With DFT (PBEsol), we obtain for NbSn3S6Se2 (Cm) (remark: doubtful) a density of states within about 0.4 eV of the Fermi level of 0.279 states/eV per atom.
With DFT-LDA, we obtain for RuCo3NiSi10 (Cm) (at 12 GPa) a density of states within about 0.4 eV of the Fermi level of 0.322 states/eV per atom.
Calculations on TaNb5C6 (P-6) with SCAN yield a density of states within about 0.4 eV of the Fermi level of 0.484 states/eV per atom.
With DFT (PBE), we obtain for WMo2N3 (P63/mmc) (at 2.5 GPa) a density of states within about 0.4 eV of the Fermi level of 0.466 states/eV per atom.